Within GGA-PBEsol, migration of the H interstitial in diamond cubic silicon (Fd-3m, no. 227) (path: the lowest for long-range travel, charge -1) (remark: the same calculation in r2SCAN missed its lab check) is found to have a migration volume (positive if pressure raises the barrier) of -0.4 Å3, a rate of change of the diffusion barrier with equibiaxial tensile strain in the (001) plane of 3 meV/%, a lowest (signed) strain coefficient of the migration energy among orientations, under uniaxial tension along [110] of -30 meV/% and a maximum strain derivative of the migration barrier over orientations, uniaxial stress along [110] (tensile strain positive) of 32 meV/%.
the splitting of surface-bound SiIOCH(CH2N(CH3)2)(CH3) into surface-bound SiOCH(CH2N(CH3)2)(CH3) and one iodine adatom on the Ni-terminated (100) face of δ-phase Ni2Si (unit cell with b < a < c) was studied in harmonic transition-state theory on optB88-vdW//rev-vdW-DF2 (remark: the same calculation in rev-vdW-DF2 missed its lab check on barriers; the saddle is mainly another motion than the bond's breaking), where its log10 k_f(200 °C) in s⁻¹ equals 10.9, its log10 k_f(300 °C) in s⁻¹ equals 11.2, its log10 k_f(400 °C) in s⁻¹ equals 11.4 and its log10 of the reverse rate constant in s⁻¹ at 300 °C, per site at unit coverages equals 7.9.
Within LC-ωPBE-D3(BJ)/SMD//B3LYP-D4 with no outer waters and a literature proton hydration energy, the aqueous half-reaction [IrCl5(H2O)]⁻ + e⁻ ⇌ [IrCl5(H2O)]²⁻ (remark: the same calculation in ωB97M-V/SMD missed its lab check; the method's mean absolute error on like measurements is 0.44 V) is found to have a standard reduction potential E° versus the standard hydrogen electrode of 1.01 V.
Within transition-state theory on r2SCAN+rVV10, HfCl4 adsorbed on a full inhibitor layer of ethanol (bound by EtOH + OH* → C2H5O* + H2O; 4.1 per nm²), less one molecule per cell, on a-TiO2 with an OH site density of 4.1 sites/nm² (1.46 nm² cell, gas at 10 Pa) (remark: not checked against measurements; one patch of a glass that a learned potential made; with estimated vibrations) is found to have a log₁₀ of the equilibrium fractional surface coverage of the undissociated molecule at 250 °C, reactions excluded of 0.0.
A Zn atom (bonded to 4 O; to 5 O without the defect; 2.92 Å from the defect) at interstitial H (charge -1; as H on metal; nearest metals Ga at 1.6 Å, Ga at 2.4 Å, Zn at 2.4 Å, Ga at 2.8 Å and Zn at 2.9 Å) in amorphous 1:3:2 indium-gallium-zinc oxide was studied in LAK on r2SCAN geometries (remark: such values missed their lab check; a learned potential made the glass; usually not the lowest form at this charge; includes a lasting rearrangement of the glass), where its C_Q (e²qQ/h) of ⁶⁷Zn equals 32.1 MHz.
The removal of one surface atom as GeH2(g) on bare buckled-dimer Ge(100), p(2×2) cell, following hydrogen adsorption to 3.1 × 10¹⁴ cm⁻² (1.28 nm² cell) was studied in HSE06//r2SCAN+rVV10 (remark: not checked against measurements; an upper bound), where its E_removal (easiest site found, any ligands from the surface) equals 4.70 eV.
The reaction Ru(tmm)(CO)3 → Ru(tmm)(CO)2* + CO (Ru(tmm)(CO)3 = tricarbonyl(trimethylenemethane)ruthenium) at a full inhibitor layer of pivalic acid (bound by tBuCOOH + OH* → C5H9O2* + H2O; 0.7 per nm²) on methylated amorphous SiO2 (a model of SiOCH), with 2.8 Si-CH3 and 1.4 OH per nm² (1.45 nm² cell, gas at 10 Pa) was studied in transition-state theory on optB88-vdW//r2SCAN+rVV10 (remark: not checked against measurements; a spectator ligand has slipped on or left its metal; from a constrained structure, not a true saddle; one patch of a glass that a learned potential made; the constraint may raise the top; the slab may have a lower form; the true top may be higher; with estimated vibrations), where its base-10 logarithm of the unimolecular rate constant from the adsorbed state in s⁻¹ at 250 °C equals -8.1.
Within CCSD(T)//ωB97X-D3(BJ), the gas-phase dissociative ionization e⁻ + Al(MeCp)Me → Al(MeCp) + CH3⁺ + 2 e⁻ (remark: not checked against measurements) is found to have an E_th (thermochemical, 0 K) of 10.81 eV.
The reaction HfI3* + Cl* → Hf vacancy + HfClI3(g) at a top Hf atom (originally bonded to 4 O and 3 Cl) on chlorinated monoclinic HfO2(-111), with 9.2 Cl per nm² (1.31 nm² cell) was studied in ωB97M-V//r2SCAN+rVV10 (remark: not checked against measurements; includes the strain of a crowded layer; may include a rearrangement of the surface), where its etch product desorption energy equals 1.71 eV.
Within rev-vdW-DF2, an adatom of S on the S face on free-standing monolayer WSSe (Janus 2H) is found to have a q at E_F = E_VBM + E_g/2 of 0.00 e.
Within r²SCAN, the point defect Nb(Sn) in rutile tin dioxide (P4_2/mnm, no. 136) (charge +1) is found to have an avg. Bader charge (6 O sites, 2.0 Å from defect center) of -1.25 e, an avg. Bader charge (2 Sn sites, 3.2 Å from defect center) of 2.58 e, an avg. Bader charge (4 O sites, 3.6 Å from defect center) of -1.28 e and an avg. Bader charge (3 Sn sites, 3.7 Å from defect center) of 2.58 e.
Within r2SCAN+rVV10, single Zn atom on freestanding graphene with a divacancy whose 4 edge carbons each bind a single H (remark: not checked against measurements) is found to have a through-sheet diffusion barrier from where the atom lands of 2.53 eV.
Within HSE06 (partly with r2SCAN force constants) + T-matrix and Boltzmann transport, the point defect Be(B) in boron nitride (F-43m, no. 216) (charge -1, no free-carrier scattering, 1e20 defects/cm³) (remark: the same calculation in r2SCAN missed its lab check on dopants that give free carriers) is found to have a lattice thermal conductivity at 300 K with defect scattering from the mass difference only of 899 W/(m·K).
Within ωB97M-V without VV10//ωB97X-D3(BJ), gaseous AlCl2(OEt) (name: dichloro(ethoxo)aluminium) is found to have a dipole moment μ of 1.88 D.
an Ir self-adatom on Ir(111) with 25 at.% Ge in the outermost layer was studied in transition-state theory on r2SCAN+rVV10 (remark: not checked against measurements; the adatom is metastable, as it's lower once it enters or rearranges the surface; the adatom is partly embedded, or the surface buckles under it; the added element's arrangement is assumed; the prefactor is assumed, and may be tenfold off; only a scale, as the barrier is under 3 kT), where its surface exchange rate per path for the adatom at 250 °C equals 2.3e+11 s⁻¹ and its surface exchange rate per path for the adatom at 400 °C equals 4.3e+11 s⁻¹.
Cleavage through a sheet of Be on Al sites in the (10-10) plane of AlN (P63mc) (wurtzite structure, 1.62 Be per nm² or 1 per 4 primitive cells of the plane, neutral cell, cut between atomic planes 1.79 Å apart, with Al and N outermost on both sides) was studied in r²SCAN, where its maximum local magnetic moment at large rigid separation equals 0.56 μB.
An O atom (in C6H15O3Si; bonded to C and Si, and to Ru of the surface) of reacted Si(OEt)4 (split into C6H15O3Si (on Al and Ru) and C2H5O (on Al and Ru)) on clean RuAl(110) (coverage 1.00 per nm²) was studied in PBEsol ΔSCF on r2SCAN+rVV10 geometries (remark: not checked against measurements; other products may be lower), where its core-level O 1s binding-energy shift (relative to O bonded to C and Si in gaseous Si(OEt)4, after adding the adsorbate-free surface's work function) equals -0.55 eV.
Within optB88-vdW//rev-vdW-DF2, the reaction MoH* + H* → Mo* + H2* on Mo(110) (remark: this method puts whole depositions too far uphill) is found to have a ΔE of reaction with adsorbates at infinite separation of 0.81 eV.
Within r²SCAN, an O atom (bonded to 1 Ga and 3 Zn; 3.02 Å from the defect) at interstitial H (charge -1; as a hydroxyl; nearest metals Ga at 2.4 Å, Zn at 2.5 Å, Ga at 2.5 Å, Zn at 2.7 Å and Zn at 2.8 Å) in amorphous InGaZnO4 generated with a cooling rate of 3 K/ps (remark: such values missed their lab check; a learned potential made the glass; it may ionize in a larger cell; metals trap two of the electrons, and in HSE06 such forms are almost never as stable as charge +1; includes a lasting rearrangement of the glass) is found to have an oxygen-17 quadrupolar coupling C_Q of -1.77 MHz and an EFG asymmetry parameter η of 0.50.
Within harmonic transition-state theory on RPBE//rev-vdW-DF2, the reaction SiHOC(CH3)(CHC(CH3)(O))* → SiOC(CH3)(CHC(CH3)(O))* + H* on Ni/Si-terminated NiSi(010) (axes b < a < c) is found to have a log10 k_f(200 °C) in s⁻¹ of 11.3, a log10 k_f(300 °C) in s⁻¹ of 11.7, a log10 k_f(400 °C) in s⁻¹ of 11.9 and a log10 of the reverse rate constant in s⁻¹ at 300 °C, per site at unit coverages of 7.8.
an isolated neutral Ar–K atom pair (lowest electronic state found) was studied in scalar-relativistic r2SCAN, where its excitation energy from the lowest to the next electron configuration found at 0.7 Å equals 0.28 eV, its excitation energy from the lowest to the next electron configuration found at 0.8 Å equals 0.44 eV, its excitation energy from the lowest to the next electron configuration found at 0.9 Å equals 0.25 eV, its excitation energy from the lowest to the next electron configuration found at 1 Å equals 0.01 eV, its excitation energy from the lowest to the next electron configuration found at 1.1 Å equals 0.02 eV and its excitation energy from the lowest to the next electron configuration found at 1.2 Å equals 0.63 eV.
Within B2GP-PLYP-D3(BJ)//ωB97X-D3(BJ), gaseous AlMe3(CO) (name: carbonyltrimethylaluminium) (remark: not checked against measurements) is found to have a first vertical ionization energy of 9.45 eV, an adiabatic ionization energy (AIE) of 8.51 eV, an adiabatic electron affinity (AEA) of 0.53 eV and an anion vertical detachment energy of 1.46 eV.
Within LAK on r2SCAN geometries, an In atom (bonded to 6 O; 2.98 Å from the defect) at interstitial H (charge +1; as a hydroxyl; nearest metals Zn at 2.4 Å, Zn at 2.6 Å, In at 2.6 Å, In at 2.8 Å and In at 3.0 Å) in In-Zn-O in the amorphous phase (In:Zn at. ratio 1:1) (remark: such values missed their lab check, which had only other elements; a learned potential made the glass) is found to have a ¹¹⁵In nuclear quadrupole coupling constant (C_Q) of -127 MHz.
WC-type niobium nitride (P-6m2, no. 187) (r2SCAN structure) was studied in r2SCAN + SOC + Boltzmann transport with a constant mean free path (remark: not checked against measurements), where its transverse orbital magnetoresistance Δρ/ρ at Bλ = 100 T nm (averaged over three axes) equals 1.1 %, its transverse orbital magnetoresistance Δρ/ρ at Bλ = 1000 T nm (averaged over three axes) equals 84 %, its longitudinal orbital magnetoresistance Δρ/ρ at Bℓ = 100 T nm, averaged over three axes equals 0.048 % and its longitudinal orbital magnetoresistance Δρ/ρ at Bℓ = 1000 T nm, averaged over three axes equals 1.2 %.